r2SCAN meta-GGA predicts that Zr₆Rh₅Pd (Immm) has a field gradient Vzz (Pd) of 1.31 ×10²¹ V/m², a field gradient's asymmetry (Pd) of 0.27, a quadrupole coupling size (Pd) of 20.9 MHz and a highest NQR line (Pd) of 6.19 MHz. r2SCAN meta-GGA predicts that Ti2PdPtSn2 (Pm) has a mean Bader basin volume (Ti) of 11.4 Å³, a mean Bader basin volume (Pd) of 23.3 Å³, a mean Bader basin volume (Pt) of 26.6 Å³ and a mean Bader basin volume (Sn) of 22.6 Å³. r²SCAN+rVV10 predicts that C₁₅H₁₀Cl₂O₂ (P1̄) has a mean Bader charge (C) of 0.11 e, a mean Bader charge (H) of 0.13 e, a mean Bader charge (O) of -1.23 e and a mean Bader charge (Cl) of -0.23 e. r2SCAN meta-GGA predicts that Ti2NbIr (Ama2) has a states at Fermi level with spin-orbit coupling of 0.76 per eV per atom and a cohesive energy with spin-orbit coupling of 6.12 eV/atom. r²SCAN+rVV10 gives Rb3Pb2US6 (C2/m) a field gradient Vzz (Pb) of -0.84 ×10²¹ V/m² and a field gradient's asymmetry (Pb) of 0.28. r2SCAN meta-GGA predicts that Zr7Bi (Fm-3m) has an elastic constant (C11) of 119 GPa, an elastic constant (C12) of 83.9 GPa and an elastic constant (C44) of 58.0 GPa. r2SCAN meta-GGA predicts that Au₂PdGa (Fmmm) has an electrons per atom (filled shells, Ga 4p) of 2.3 and a band centre from the Fermi level (filled shells, Ga 4p) of -4.43 eV. r²SCAN+rVV10 gives SiBiP (Cc) a bulk modulus of 42 GPa.